Simulation summary

| Compound | Symmetry | Theory | Electron effective mass [mₑ] |
|---|---|---|---|
| KNaCdTe2 | I-4m2 | WC | 0.13 |